Computed values

We ran r2SCAN+rVV10 on the noncentrosymmetric orthorhombic Pca2₁ polymorph of HfO₂ ((011) film at 0% biaxial strain, uniform polarization reversal with the polar and spacer layers swapping roles) (remark: not checked against measurements) and found that its switching barrier Eb is 87.6 meV per formula unit, its ferroelectric polarization Ps along c, half of the total reversal 2P_s is 53.9 μC cm⁻² and its out-of-plane component of the spontaneous polarization (Ps) is 38.0 μC cm⁻². We ran r2SCAN on Ga₀.₇₅Sc₀.₂₅N (wurtzite, compensated vacancies, cation sites 2.08% vacant, N sites 2.08% vacant) (stress-free, one quasi-random Ga35Sc12N47 cell, lowest unconstrained path found for polarization reversal in 48 formula units) (remark: not checked against measurements) and found that its switching barrier Eb is 83.6 meV per formula unit. We ran r2SCAN+rVV10 on Pca2₁ HfO₂ with 3.12% Ca on cation sites, compensated by vacancies on 1.56% of O sites ((001) film at +3% biaxial strain, one quasi-random Hf31CaO63 cell, uniform polarization reversal with the polar and spacer layers swapping roles) (remark: not checked against measurements; the path passes a structure below both polar states) and found that its switching barrier Eb is 6.5 meV per formula unit. We ran r2SCAN on Pca2₁ Hf₀.₅Zr₀.₅O₂ with 12.5% Sb on cation sites, compensated by vacancies on 3.12% of O sites (stress-free, one quasi-random Hf14Zr14Sb4O62 cell, uniform polarization reversal through the tetragonal structure) (remark: not checked against measurements) and found that its switching barrier Eb is 51.0 meV per formula unit, its energy difference between the reversed and initial states at fixed dopant positions is 26.7 meV per formula unit and its ferroelectric polarization Ps along c, half of the total reversal 2P_s is 34.8 μC cm⁻².